SOGGA run on Sn2Ge5Si (space group No. 6), neutral germanium vacancy (site 5 of 5), 32-atom host supercell finished: N(E) within ~0.4 eV of EF = 0.217 states/eV per atom
PET-MAD-S 1.6+D3(BJ) (machine-learned potential) run on CdZnGe2As4 (space group I-4) finished: G_VRH = 32.47 GPa, Young's modulus E in the Hill approximation = 83.55 GPa, second-order elastic constant C11 = 94.69 GPa, second-order elastic constant C12 = 51.46 GPa, second-order elastic constant C13 = 51.23 GPa, second-order elastic constant C33 = 90.26 GPa
HSE06 run on V2Pt3 (space group I4/mmm), Pd substituting for Pt (next to 8 Pt and 4 V), 1 in 15 finished: N(E) within ~0.4 eV of EF = 0.512 states/eV per atom
WC run on Ta3V3Si2 (space group No. 155) (remark: doubtful: it includes the strain energy of another functional's geometry) finished: energy of mixing ΔE_mix (reference states: V3Si and Ta3Si, both in space group Pm-3n) = 32.11 meV atom⁻¹
PBEsol+DMFT run on HoNiGe2 (space group No. 63), (001) slab, 4.1 Å slab finished: largest screened d-shell local moment in the paramagnetic phase = 0.107 Bohr magnetons, largest unscreened (instantaneous) d-shell local moment = 1.004 Bohr magnetons, mass enhancement m*/m = 1.165
PBEsol run on In5GaNP4As (space group R3) finished: E_f = -0.17 eV atom⁻¹
PBEsol run on Au2Al (space group Pnma), (001) surface, 8.9 Å film (remark: doubtful) finished: N(E) within ~0.2 eV of EF = 0.398 states/eV per atom
PBEsol run on CuZnAs (space group F-43m), (110) surface, 8.1 Å film finished: N(E) within ~0.2 eV of EF = 0.205 states/eV per atom
TASK run on CsRbIn2O2 (space group No. 8) finished: calculated Eg = 2.11 eV
PBEsol run on Sc3SiC (space group Pm-3m), In substituting for Si, 1 in 7 finished: ΔE_sub = 0.00 eV
r2SCAN run on Co3Zn2Ge2 (space group R-3m), Pd substituting for Co (11-fold site), 1 in 12 finished: cell parameter a = 3.993 Å, c-axis length = 19.56 Å, mean distance between the dopant and its 11 nearest neighbours = 2.613 Å, change in average atomic volume = 2.068 %
HSE06 run on vacancy-ordered double perovskite rubidium hexabromopalladate, (110) slab, 10.9 Å slab finished: ionization energy = 7.15 eV
optB88-vdW run on AlB6N7 (space group No. 5), silicon replacing boron (site 3 of 3), 1/24 substitution (remark: doubtful: it includes the strain energy of another functional's geometry) finished: ΔE_sub = 4.00 eV
PBEsol run on Zr3Fe (space group Cmcm), (100) surface, 6.5 Å film finished: N(E) within ~0.2 eV of EF = 1.164 states/eV per atom
HSE06 run on strontium hafnate (space group No. 148) finished: calculated largest energy gap near the Fermi level = 6.277 eV, calculated energy gap between occupied and unoccupied states = 6.277 eV [expt.: SrHfO3 (cubic perovskite, Pm-3m): band gap 6.1 eV]
LDA run on Pd2In3Pb (space group No. 42) finished: E_f = -0.37 eV atom⁻¹
LDA run on Ti3Se (space group Cmcm) finished: calculated Eg = 0.00 eV
PBEsol run on La3NiSi3 (space group No. 44), (010) slab, 4.3 Å slab finished: work function φ = 2.88 eV
r2SCAN run on Ga2Sn2Bi (space group I4/mmm), neutral Ga vacancy, 25-atom cell finished: average outward displacement of the defect's nearest neighbors = -0.266 Å, largest displacement of a host atom = 0.924 Å
r2SCAN run on Nb4CrN5 (space group I4/m) finished: average volume per atom = 10.4 A^3/atom
HSE06 run on La2AgSi3 (space group Fmmm), neutral La vacancy (next to 2 Ag and 10 Si), 24-atom cell finished: N(E) within ~0.4 eV of EF = 0.358 states/eV per atom
PET-OMat-S (machine-learned potential) run on SnPb5S3TeSe2 (space group No. 8) finished: E_f = -0.49 eV atom⁻¹
PBEsol run on CaNi4Si2 (space group No. 136) finished: average volume per atom = 13.0 A^3/atom
PBEsol+DMFT run on Cd2Mn3O8 (space group No. 12) (remark: not the ground state) finished: largest screened d-shell local moment in the paramagnetic phase = 2.961 Bohr magnetons, largest unscreened (instantaneous) d-shell local moment = 3.156 Bohr magnetons
r2SCAN run on scandium tantalate (space group No. 10), freestanding sheet, 1L finished: calculated direct band gap = 4.108 eV
r2SCAN run on tricopper silicide (space group No. 59), neutral copper vacancy (site 2 of 2), 32-atom cell, Si-rich growth conditions finished: E_form = 0.60 eV
mTASK run on NbNi3 (space group Pmmn), (001) surface, 4.5 Å film (remark: doubtful: the run may have ended in a false, metastable or unconverged electronic or spin state) finished: N(E) within ~0.2 eV of EF = 0.794 states/eV per atom
r2SCAN run on Y8Sb3Te4S (space group No. 166) finished: cell parameter a = 8.618 Å, c-axis length = 21.34 Å
r2SCAN run on Ti2V2GeSi (space group No. 99), neutral titanium vacancy (next to 1 Ge and 4 Si), 24-site supercell, all Δμ = 0 relative to the elemental phases finished: E_form = 4.13 eV
SOGGA run on NiAs-type palladium monotelluride finished: E_f = -0.39 eV atom⁻¹ [expt.: formation enthalpy -37.7 kJ/mol, or -0.195 eV/atom (kotulskite, 298.15 K)]
r2SCAN+D3(BJ) run on BaO (space group P42/mnm) finished: calculated largest energy gap near the Fermi level = 1.968 eV, calculated energy gap between occupied and unoccupied states = 1.968 eV [expt.: BaO (phase not stated): band gap 3.8 eV (123 to 303 K)]
PET-OMat-S (machine-learned potential) run on rock-salt strontium sulfide, (001) slab, 12.0 Å slab finished: surface energy γ = 0.38 J m⁻²